Calculated properties

Compound & System & Functional & Remark & Result \\
\hline
Ga DB (N_3 back-bonds) with added F near the HfO$_2$/GaN(0001) interface & in the GaN, 0.7 Å away from interface 1 with HfO$_2$, gallium face (0001) & r²SCAN & one site in one model; the site was built around H, so may be tight; a lower structure may be missing; the passivant also bonds to other atoms; not checked against measurements & passivation reaction energy (negative if exothermic) exchanging atoms with F2 molecules (Fermi level at mid-gap of GaN) -4.09 eV; passivation reaction energy (negative if exothermic) from HF, releasing 1/2 H2 (Fermi level at mid-gap of GaN) -1.27 eV \\
interstitial O near the interface of SiO2 on 4H-SiC(11-20) & 0.6 Å into the amorphous SiO2 from interface 1, bonded to 2 Si at charge +2, bonded to 2 Si at charge -2 & TASK & one site in one model; the defect moves or rebonds away from this site; the same calculation in HSE06 missed its lab check & transition level above valence band of 4H-SiC (+2/0) 0.69 eV \\
anatase TiO2 with 1 Pb for Ti and 2 F for O in 16 formula units & lowest arrangement found, stress-free, space group P-4m2 & GGA-PBEsol & not checked against measurements & lowest zone-center optical phonon (48-atom cell, no LO-TO splitting) 49 cm-1; highest zone-center optical phonon (48-atom cell, no LO-TO splitting) 827 cm-1 \\
HCOOH on the (110) surface of molybdenum precovered with 2.7 N(CH$_3$)$_2$ species per nm² & cell cross-section 1.12 nm^2 & rev-vdW-DF2 & - & shortest bond from adsorbate O to surface Mo 2.15 Å; shortest bond from adsorbate C to surface Mo 2.21 Å; longest O-C bond length within the adsorbate 1.49 Å; C-H bond length within the adsorbate 1.11 Å; O-H bond length within the adsorbate 0.98 Å \\